{"formula": "low-density amorphous InGaZnO4 (5.53 g/cm³)", "case": "Ga atom (bonded to 4 O; 3.71 Å from the defect) at interstitial H (charge +1; as a hydroxyl; nearest metals Zn at 2.3 Å, Zn at 2.4 Å, In at 2.5 Å, Ga at 2.7 Å and Ga at 3.4 Å)", "xc": "r²SCAN", "remark": "such values missed their lab check; a learned potential made the glass", "quadrupole coupling C_Q of ⁷¹Ga [MHz]": 12.9, "field-gradient asymmetry η": 0.71}
{"formula": "amorphous In-Ga-Zn oxide (In:Ga:Zn = 2:3:1)", "case": "Ga atom (bonded to 4 O; 3.11 Å from the defect) at interstitial H (charge +1; as a hydroxyl; nearest metals In at 2.7 Å, In at 2.8 Å, In at 2.9 Å, In at 2.9 Å and In at 3.0 Å)", "xc": "LAK on r²SCAN geometries", "remark": "such values missed their lab check; a learned potential made the glass; the sign means little, as η is near 1", "quadrupole coupling C_Q of ⁷¹Ga [MHz]": -10.8}
{"formula": "amorphous InGaO_x (In/Ga = 1/1)", "case": "Ga atom (bonded to 4 O; 2.29 Å from the defect) at an O vacancy (charge +2; the missing O was bonded to 1 In and 2 Ga; nearest metals In at 2.1 Å, Ga at 2.2 Å, Ga at 2.3 Å, Ga at 2.7 Å and Ga at 3.2 Å)", "xc": "LAK on r²SCAN geometries", "remark": "such values missed their lab check; a learned potential made the glass; includes a lasting rearrangement of the glass", "quadrupole coupling C_Q of ⁷¹Ga [MHz]": 13.8}
{"formula": "amorphous-phase Ga2O3", "case": "Ga atom (bonded to 4 O and 1 H; to 5 O without the defect; 1.92 Å from the defect) at an O vacancy holding one H (charge +1; as H on metal; the missing O was bonded to 4 Ga; nearest metals Ga at 1.8 Å, Ga at 2.1 Å, Ga at 2.2 Å, Ga at 2.3 Å and Ga at 3.4 Å)", "xc": "LAK on r²SCAN geometries", "remark": "such values missed their lab check; a learned potential made the glass", "quadrupole coupling C_Q of ⁷¹Ga [MHz]": 14.7}